Calculated properties

Compound & Space group & Case & Theory & Surface energy σ [J/m²] \\
\hline
(0001) D024 TiPd$_{3}$ surface & P6$_{3}$/mmc & - & DFT-r2SCAN & 1.72 \\
(121) Ca$_{3}$Ag$_{3}$Zn$_{8}$ surface & Immm & - & r2SCAN+rVV10 & 1.17 \\
CrAl3 & I4/mmm & (112) surface, no spin & DFT-r2SCAN & 0.93 \\
(001) La$_{3}$Co$_{2}$Al$_{3}$ surface & C2/m & no spin & DFT-r2SCAN & 0.96 \\
(11$\bar{1}$) Pd$_{4}$AuB surface & C2/m & - & DFT-r2SCAN & 1.59 \\
(10$\bar{2}$) Mg$_{4}$Mo$_{2}$O$_{9}$ surface & C2/c & - & DFT-r2SCAN & 0.95 \\
(120) Pd$_{17}$In$_{4}$Se$_{4}$ surface & I4/m & - & DFT-r2SCAN & 0.96 \\
Ag3PS4 & Pmn21 & (120) surface & DFT-r2SCAN & 0.21 \\